Computed values

When a vacancy–Sc defect pair (Vac_Mg–Sc_Mg) in magnesium oxide (charge +2, spin 3/2, about C2v symmetry, nucleus: O with 6 Mg at 2.09 to 2.13 Å, 5.12 Å from the atom with the most spin, mean of 2 alike) is calculated with HSE06, the net p spin on the atom (in its PAW sphere) is 0.027 electrons.

When the reaction Ge2H5* + H* → GeH2* + GeH4(g) (elimination from an adsorbed fragment; the group's GeH3 leaves with the other site's H, and its Ge atom bonds to that site) at two bonded surface atoms (Si-Ge2H5 and Si-H) on (110)-oriented Si with an otherwise H-saturated surface (1.25 nm² cell) is calculated with rev-vdW-DF2//r²SCAN+rVV10 (remark: not checked against measurements), the reaction energy (to the separated products) is 1.79 eV, the reaction energy (to the adsorbed products, before desorption) is 1.62 eV and the desorption energy of the gaseous product is 0.18 eV.

We ran r²SCAN on HSE06 geometries on substitutional Ca on the Sn site in rutile tin dioxide (P42/mnm, #136) (charge 0, spin 1, about C2v symmetry) and found that its net spin on all the Ca atoms is -0.01 electrons, its net spin on all the O atoms is 2.05 electrons and its net spin on all the Sn atoms is -0.04 electrons.

We ran rev-vdW-DF2 on Al(CH3)_ad on the RhAl(110) facet terminated by both Al and Rh in the presence of 15.8 preadsorbed aluminum atoms per nm² (1.01 nm² cell) (remark: the surface itself rearranges) and found that its net Bader charge on the adsorbate is 0.41 e, its work function change on adsorption is -0.11 eV and its highest harmonic wavenumber of the adsorbate is 3019 cm-1.

We ran HSE06 on substitutional Ti on the Al site in aluminum nitride (charge 0, spin 1/2, about Cs symmetry, nucleus: Al with 4 N at 1.88 to 1.90 Å, 3.16 Å from the atom with the most spin, mean of 2 alike) and found that its quadrupole coupling eQVzz/h of ²⁷Al is 2.18 MHz, its field-gradient asymmetry η is 0.76, its net spin on the atom (in its Voronoi cell) is 0.006 electrons, its net s spin on the atom (in its PAW sphere) is 0.001 electrons, its net p spin on the atom (in its PAW sphere) is 0.002 electrons and its net d spin on the atom (in its PAW sphere) is 0.001 electrons.

We ran r²SCAN on a Ca–B defect pair (Ca_Ga–B_Ga) in gallium nitride (charge -1) (remark: such values missed their lab check, which had only other elements) and found that its initial-state Ga 2p binding-energy shift from the perfect crystal (mean over 2 atoms 2.6 Å from the defect's centre) is -0.18 eV, its initial-state Ga 2p binding-energy shift from the perfect crystal (mean over 2 atoms 3.0 Å from the defect's centre) is -0.81 eV, its initial-state Ga 2p binding-energy shift from the perfect crystal (mean over 2 atoms 3.9 Å from the defect's centre) is -0.08 eV, its initial-state Ga 2p binding-energy shift from the perfect crystal (one atom 4.3 Å from the defect's centre) is -0.14 eV and its initial-state Ga 2p binding-energy shift from the perfect crystal (one atom 4.6 Å from the defect's centre) is -0.55 eV.

We ran RPBE on Mn segregant at the N-terminated Rh(111)/TiN(111) coincidence interface (one solute atom per 1.00 nm², matched at 16:13 surface cells, rotated by 13.9°, TiN strained by -0.4% and -0.4%) (remark: not checked against measurements; an idealized interface, with no sites tried inside the TiN) and found that its segregation energy from a substitutional site in bulk Rh (negative if bound) (most stable site) is -0.50 eV.

When C diffusion along the coincidence interface of Cu(111) with Ti(0001) (matched at 4:3 surface cells, rotated by 30°, Ti strained by -0.6% and -0.6%) is calculated with r²SCAN (remark: this method missed its lab check; an idealized interface; the defect probably lies lower away from the interface), the activation energy including any defect formation (along [-101]) is 0.32 eV, the activation energy including any defect formation (along [1-21]) is 0.32 eV, the activation energy in the easiest direction minus the bulk's is -0.84 eV and the activation energy in the easiest direction minus the bulk's, plus the segregation energy is -3.11 eV.

When a germanium dangling bond with two Si back-bonds and one Ge back-bond near the SiO2/Si0.5Ge0.5(001) interface, Si0.5Ge0.5 relaxed (0.5 Å into the Si0.5Ge0.5 from interface 2, total charge +1, reaction: Ge-H + H in a bond of the channel → bare Ge + H2) is calculated with HISS + transition-state theory with a kT/h prefactor (remark: one path at one site in one model; the reactants have a lower arrangement; the same calculation in HSE06 missed its lab check), the log10 of the zero-point-corrected forward rate per second (at 125 °C) is -6.3 and the log10 of the zero-point-corrected forward rate per second (at 400 °C) is 1.8.

We ran PBEsol on an ordered alloy with As on 1 of 16 Ru sites in ruthenium (P63/mmc, #194) (neutral Ru15As cell of symmetry P-6m2, in tension along [0001], other stresses relaxed) and found that its true tensile stress (at 1% tensile strain) is 4.86 GPa, its true tensile stress (at 2.5% tensile strain) is 11.6 GPa, its true tensile stress (at 5% tensile strain) is 21.4 GPa, its true tensile stress (at 7.5% tensile strain) is 29.5 GPa, its true tensile stress (at 10% tensile strain) is 34.8 GPa and its true tensile stress (at 11.2% tensile strain) is 36.1 GPa.

We ran HSE06 on r²SCAN geometries on an In atom (with a share of the trapped electrons; neighbours O at 2.11, 2.15, 2.15 and 2.17 Å; nearest metal In at 2.99 Å; 1.99 Å from the defect) at an O vacancy holding one H (charge -1; as H on metal; the missing O was bonded to 4 In; nearest metals In at 2.0 Å, In at 2.0 Å, In at 2.5 Å, In at 2.5 Å and Zn at 3.4 Å) in amorphous oxide with a metal composition of In:Ga:Zn = 10:1:1 (remark: such values missed their lab check, which had only other elements; a learned potential made the glass; it may ionize in a larger cell; metals trap two of the electrons, and in HSE06 such forms are almost never as stable as charge +1) and found that its quadrupole coupling C_Q of ¹¹⁵In is -189 MHz and its field-gradient asymmetry η is 0.78.

We ran r²SCAN+rVV10//rev-vdW-DF2 on the surface reaction CH3CH(CH3)OH(ad) → CH3C(CH3)OH(ad) + H(ad) on ethylbenzene-modified Mo(110) (1.7 molecules nm⁻²) (1.75 nm² cell, PhEt: ethylbenzene) (remark: the same calculation in rev-vdW-DF2 missed its lab check on clean surfaces' barriers; the search may have missed a lower arrangement of the layer; the clean surface's cell may differ in width) and found that its energy of the transition state less that on the clean surface, both relative to the gas is 0.39 eV.

We ran HSE06 at r²SCAN's lattice on a F–C defect pair (F_C–C_Si) in 4H-silicon carbide (4H polytype, charge +2, Cs symmetry, local vibrational mode: the 3rd highest of 3, mostly of atoms other than the defect's C and F, in a phonon gap) (remark: its lab check passed, but had no case like this) and found that its harmonic wavenumber is 693 cm-1.

We ran PBEsol on HSE06 geometries on substitutional Rh on the Ti site in tetragonal strontium titanate (I4/mcm, #140) (charge 0, spin 1/2, about C1 symmetry, nucleus: O with 1 Rh at 1.94 Å, 1 Ti at 2.01 Å and 2 Sr at 2.64 to 2.66 Å, 1.94 Å from the atom with the most spin) (remark: some of the distortion may be the host's own) and found that its isotropic ¹⁷O hyperfine coupling a is -3.14 MHz, its axial ¹⁷O hyperfine coupling b (A∥ = a + 2b) is -15.4 MHz, its quadrupole coupling eQVzz/h of ¹⁷O is -4.91 MHz and its net spin on the atom (in its Voronoi cell) is 0.102 electrons.

When gaseous FeCpEt(CO)2 (name: dicarbonyl(cyclopentadienyl)(ethyl)iron) is calculated with G0W0@ωB97X-D3(BJ)//ωB97X-D3(BJ) (remark: not checked against measurements), the binding energy of occupied level 13 (counted from the highest, with levels of like energy grouped) is 14.6 eV, the binding energy of occupied level 14 (counted from the highest, with levels of like energy grouped) is 14.7 eV, the binding energy of occupied level 15 (counted from the highest, with levels of like energy grouped) is 15.4 eV, the binding energy of occupied level 16 (counted from the highest, with levels of like energy grouped) is 15.7 eV, the binding energy of occupied level 17 (counted from the highest, with levels of like energy grouped) is 18.0 eV and the binding energy of occupied level 18 (counted from the highest, with levels of like energy grouped) is 18.4 eV.

When the band of the O-H stretch of weakly hydrogen-bonded OH bonded to Si (the lower in wavenumber of 2 such; one mode per cell) at the reacting site after the step O-SiMe3* + AlMe3 → O-AlMe2* + SiMe4 (earlier: SiMe3(NMe2) binds at O-H and loses NMe2 as HNMe2) on α-cristobalite SiO2(101) with a single-silanol density of 4.9 nm⁻² (1.6 nm² cell) is calculated with r²SCAN+rVV10 (remark: such values missed their lab check in r2SCAN+rVV10; the product may have lower forms; rough for a hydrogen-bonded group), the anharmonic wavenumber (Morse estimate) is 3525 cm-1.

We ran LAK on r²SCAN geometries on a Zn atom (bonded to 4 O; 3.31 Å from the defect) at an O vacancy (charge +2; the missing O was bonded to 1 In and 2 Zn; nearest metals In at 2.1 Å, Zn at 2.3 Å, Zn at 2.4 Å, Zn at 3.1 Å and Zn at 3.1 Å) in a-In-Zn-O (cation ratio In:Zn = 1:5) (remark: such values missed their lab check; a learned potential made the glass) and found that its quadrupole coupling C_Q of ⁶⁷Zn is 31.5 MHz.

When S trapped at a vacancy of Ir in IrO2 (P42/mnm) (S next to 3 O, including the vacancy's formation, S taken from H2S with release of H2, removed Ir referred to the pure element) is calculated with PBEsol on rescaled r²SCAN geometries (remark: not checked against measurements), the solution energy (without zero-point energy) is 2.62 eV and the solution energy (with zero-point energy from r2SCAN) is 2.56 eV.

When the reaction HI* → H* + I* on Ir(111) precovered with 3.1 acac per nm² (1.61 nm² cell, acac: acetylacetonate) is calculated with RPBE//rev-vdW-DF2 (remark: the layer has a lower arrangement that the search missed; the barrier may be far too high, as the path may not begin at the reactant's lowest pose; the layer rearranges into a higher form than its reference, and a lower one may exist; the search may have missed a lower arrangement of the layer; the saddle is mainly another motion than the bond's breaking; the reactant is unbound in this method, so this means little), the activation barrier from the adsorbed reactant is 1.69 eV.

When a Zn atom (bonded to 4 O at 1.93 to 2.01 Å) in a-In-Zn-O (cation ratio In:Zn = 1:2) (defect-free, quenched sample 5) is calculated with r²SCAN (remark: such values missed their lab check; a learned potential made the glass), the quadrupole coupling C_Q of ⁶⁷Zn is -8.9 MHz and the field-gradient asymmetry η is 0.81.

We ran ωB97X-D3(BJ) on the protonolysis reaction SiH(CH3)3(g) + CH3CH2OH(g) → Si(CH3)3(OCH2CH3)(g) + H2(g) and found that its Si-H distance (reacting bond in the first reactant) is 1.49 Å, its Si-H Mayer bond order (reacting bond in the first reactant) is 0.94, its Hirshfeld charge on the Si in the first reactant is 0.36 e, its H-O distance (reacting bond in the second reactant) is 0.96 Å and its H-O Mayer bond order (reacting bond in the second reactant) is 0.98.

We ran r²SCAN on CuPd (Pm-3m, #221) (in tension along [100], other stresses relaxed) (remark: past the first instability in r2SCAN) and found that its strain energy (at 7.5% tensile strain) is 7.6 meV/atom, its strain energy (at 8.8% tensile strain) is 9.2 meV/atom and its strain energy (at 10% tensile strain) is 10.7 meV/atom.

We ran PBEsol ΔSCF on r²SCAN+rVV10 geometries on a C atom (in C12H9Co2O6; bonded to O and Co; one of 2 alike) of reacted dicobalt hexacarbonyl tert-butylacetylene (split into C12H9Co2O6 (on Pt) and H (on Pt)) on bare (111)-oriented platinum surface (coverage 0.94 per nm²) (remark: its lab check passed, but had no case like this; other products may be lower) and found that its core-level C 1s binding energy (from the Fermi level, calibrated to one measured line) is 286.02 eV.

We ran r²SCAN+rVV10 on a free-standing (010) film of 6 cation layers cut from polar orthorhombic (Pca21) ZrO2 (polar axis c, 2×1 cell, bare, doped with 1 Si for Zr per 54 Å² cell, dopants in the outermost cation layer) (remark: this method missed its lab check) and found that its segregation energy from the film's middle (negative if favorable) is -0.907 eV per Si.

When molybdenum disulfide (P63/mmc, #194) (2H polytype, in tension along [0001], other stresses relaxed) is calculated with r²SCAN+rVV10, the true tensile stress (at 1% tensile strain) is 0.46 GPa, the true tensile stress (at 2.5% tensile strain) is 0.95 GPa, the true tensile stress (at 5% tensile strain) is 1.50 GPa, the true tensile stress (at 7.5% tensile strain) is 1.72 GPa, the true tensile stress (at 8.8% tensile strain) is 1.80 GPa and the true tensile stress (at 10% tensile strain) is 1.79 GPa.

When Pca2_1 HfO2:Ca with 3.12% Ca on the cation sublattice and 1.56% compensating plus 1.56% uncompensated V_O on the O sublattice (stress-free, one quasi-random Hf31CaO62 cell) is calculated with LDA (remark: not checked against measurements), the Hill bulk modulus is 228 GPa and the Hill shear modulus is 110 GPa.

When gaseous B(CO) (name: carbonylboron) is calculated with binary-encounter-Bethe (BEB) theory on G0W0 levels//ωB97X-D3(BJ) (remark: not checked against measurements), the total electron-impact ionization cross section at 10 eV is 0.0145 Å², the total electron-impact ionization cross section at 12 eV is 0.276 Å², the total electron-impact ionization cross section at 15 eV is 0.748 Å², the total electron-impact ionization cross section at 20 eV is 1.72 Å², the total electron-impact ionization cross section at 30 eV is 3.28 Å² and the total electron-impact ionization cross section at 50 eV is 4.62 Å².

We ran ωB97X-D3(BJ) on gas-phase ligand exchange between CuI and Al(CH3)2Cl to form CuCl and Al(CH3)2I and found that its reaction entropy at 298 K and 1 bar is 0.3 J/(mol K) and its zero-point contribution to the reaction enthalpy is -0.5 kJ/mol.

We ran DD-r²SCAN on a H–Sn defect pair (H_i–Sn_C) in carbon (Fd-3m, #227) (net spin 1 μB at charge 0 and 0 μB at charge -1) (remark: the pair isn't bound at some charges) and found that its mass-weighted displacement ΔQ between the charge states (0/-1) is 0.85 amu^½ Å and its largest displacement of an atom between the charge states (0/-1) is 0.21 Å.

We ran G0W0@r²SCAN + r²SCAN relaxation energies on the Ru interstitial in rhombohedral perovskite lanthanum aluminate (remark: a lower state may be missing; less sure for a partly filled d or f shell; r2SCAN misplaces the host's 4f levels; the host's gap may be too narrow; not converged with the cell's size; not checked against measurements) and found that its transition level above valence band (+1/0) is 3.11 eV.

When the aqueous Ti–O cleavage intermediate of Ti(OH)3-OTi(OH)3 (cluster model for TiO2) with F⁻ as the attacking species (2 further explicit waters, etchant at 1 mol/L, a path on which the metal first binds the new group; at this point: with the bond whole and a new group other than water on the metal) is calculated with ωB97M-V/SMD//B3LYP-D4, the Ti-O Wiberg bond order (bond to the leaving group) is 1.11, the intrinsic atomic orbital charge on the central Ti is 1.52 e, the intrinsic atomic orbital charge on the leaving O is -0.79 e and the Ti-F Wiberg bond order (new bond) is 0.70.

When one HCl molecule in a-GeS2 (at one cell's bottleneck, in a ring of 12 Ge and 12 S atoms, centred 2.68 Å from the nearest atom of the undisturbed glass, closest contact H to S 2.26 Å) is calculated with rev-vdW-DF2 on r²SCAN+rVV10 geometries (remark: not checked against measurements; a learned potential made the glass; for the intact gas, which may also react with the glass; the top is approximate, as no saddle converged), the barrier to permeation (highest point of the easiest path through the glass, relative to the free gas) is 0.06 eV and the barrier to diffusion (highest point of the easiest path through the glass, relative to the lowest site) is 0.51 eV.